compound; symmetry; case; functional; remark; result
interstitial boron within the layer of free-standing single-layer 2H-MoS₂; -; -; rev-vdW-DF2; "the same atoms are lower as another defect; such values missed their lab check"; "trap level Et − Ev (+1/0) 1.00 eV; trap depth Ec − Et (+1/0) 0.73 eV; ε(+1/0) vs. vacuum -5.16 eV; trap level Et − Ev (0/-1) 1.51 eV; trap depth Ec − Et (0/-1) 0.22 eV; ε(0/-1) vs. vacuum -4.65 eV"
InGaZnO4; P2/m; Ir on Ga's site, with its cations ordered, in its lowest form at each charge; DD-r2SCAN; not checked against measurements; "trap level Et − Ev (+2/+1) 1.70 eV; shift per unit pressure of the (+2/+1) defect level measured from the valence band edge, ET − EV -19 meV/GPa; pressure coefficient of EC − ε(+2/+1) 42 meV/GPa"
4H-SiC; P63mc; interstitial F; DFT-HSE06; "a lower state may be missing; the host's gap may be too narrow; this method missed its lab check"; "trap level Et − Ev (+1/-1) 0.95 eV; trap depth Ec − Et (+1/-1) 2.19 eV"
ordered Hf₀.₅Zr₀.₅O₂; Pc, monoclinic; carbon-aluminum pair (C_O–Al_Hf), an ordered alloy, in its lowest form at each charge; DFT-HSE06; "the pair may not be bound; its two charges lie on unlike sites or axes; not checked against measurements"; "trap level Et − Ev (0/-3) 3.58 eV; shift per unit pressure of the (0/-3) defect level measured from the valence band edge, ET − EV 6 meV/GPa; pressure coefficient of EC − ε(0/-3) 5 meV/GPa"
sinoite (Si₂ON₂); -; phosphorus dopant on an oxygen site; DD-RSH-CAM; "the host's gap may be too wide; this method missed its lab check"; "trap level Et − Ev (+1/0) 2.02 eV; trap depth Ec − Et (+1/0) 6.09 eV; trap level Et − Ev (0/-1) 4.04 eV; trap depth Ec − Et (0/-1) 4.07 eV"
alpha-AlF3; R-3c; Ni on Al's site; DFT-HSE06; "less sure for a partly filled d or f shell; the host's gap may be too narrow; this method missed its lab check"; "trap level Et − Ev (+1/0) 1.23 eV; trap depth Ec − Et (+1/0) 9.31 eV; trap level Et − Ev (0/-1) 3.61 eV; trap depth Ec − Et (0/-1) 6.93 eV"
rhombohedral YOF; R-3m; Mg on Y's site; r2SCAN with HSE06 band edges; "the host's gap may be too narrow; the carriers probably lie mostly on the host's atoms; this method missed its lab check"; "trap level Et − Ev (+1/-1) 1.54 eV; trap depth Ec − Et (+1/-1) 5.10 eV"
2H-MoSe2; P63/mmc; P on Se's site; DD-RSH-CAM; "may be too deep; this method missed its lab check"; "trap level Et − Ev (0/-1) 0.27 eV; trap depth Ec − Et (0/-1) 1.11 eV"